Computed values

## c-boron monoarsenide, Ge replacing As (GeAs), -1 charge state, excluding phonon scattering by free carriers
PBEsol (partly with r2SCAN force constants) + T-matrix and Boltzmann transport results
remark: the same calculation in r2SCAN missed its lab check on dopants that give free carriers; the change in the bonds probably reaches beyond the atoms calculated
defect density threshold for 10% suppression of κph at T = 300 K: 1.5e+19 cm⁻³
defect density threshold for 50% suppression of κph at T = 300 K: 1.8e+20 cm⁻³

## gas-phase dissociative ionization e⁻ + CH2=NH → CH2 + NH⁺ + 2 e⁻, parent molecule: methanimine
ωB97M-V//ωB97X-D3(BJ) results
remark: a ground state's spin is unsure
thermochemical threshold at 0 K: 20.18 eV

## single O adatom on the Cu(100) surface
r2SCAN+rVV10 results
remark: this method missed its lab check on barriers
ΔE_hop, easy direction: 0.927 eV

## an isolated pair of neutral Be and Sr atoms, lowest electronic state found, classical scattering by the repulsive part of the potential, by centre-of-mass energy
scalar-relativistic LDA results
remark: not checked against measurements
σMT(E = 100 eV): 2.38 Å²
σMT(E = 300 eV): 1.21 Å²
σMT(E = 1000 eV): 0.514 Å²
σMT(E = 3000 eV): 0.198 Å²

## amorphous SiO2 with 4.1 Si-CH3 per nm², surface Si atom (bonded to 3 O, and to O of the adsorbate; 1.9 Å below the adsorbate-free surface's top heavy atom) beside reacted H2O2 (split into OH (on Si) and CH4O (with CH3 from the slab, with no bond to the surface)), coverage 0.69 per nm²
r2SCAN+rVV10 results
remark: one small patch, and a learned potential made the glass; other products may be lower
distance from Si to its nearest bonded O neighbour: 1.62 Å
longest Si–O bond: 1.65 Å
d(Si–O_ads): 1.60 Å

## bare TiN(100), tricarbonyl(trimethylenemethane)ruthenium adsorbed on a full inhibitor layer of hexafluoroacetylacetone (enol) (bound by Hhfac → C5HO2F6* + ½ H2; 2.8 per nm²), less one molecule per cell,, 1.78 nm² cell
transition-state theory on r2SCAN+rVV10 results
remark: not checked against measurements; its electronic state is in doubt; with estimated vibrations
Arrhenius Ea for molecular desorption at 250 °C: 0.71 eV
log10 of the desorption prefactor of the molecularly adsorbed species in s⁻¹ at 250 °C: 17.6
common logarithm of k_des in s⁻¹ for the molecularly adsorbed species leaving intact at 150 °C: 9.1
common logarithm of k_des in s⁻¹ for the molecularly adsorbed species leaving intact at 250 °C: 10.7
common logarithm of k_des in s⁻¹ for the molecularly adsorbed species leaving intact at 350 °C: 11.8

## an O vacancy in amorphous In-Zn oxide (In:Zn = 1:2), 156-atom sample no. 4
HISS + transition-state theory with r2SCAN prefactors results
remark: a learned potential made the glass; not checked against measurements
diffusion activation energy of the defect (charge state +2, 100–400 °C): 1.07 eV
log10 of the pre-exponential factor of the diffusion coefficient in cm²/s, q = +2, from 100 to 400 °C: -2.8

## the reaction CH3F* → CH3* + F* on Ru(0001)
RPBE//rev-vdW-DF2 results
remark: the reactant is unbound in this method, so this means little
transition-state energy relative to the adsorbed reactant: 1.58 eV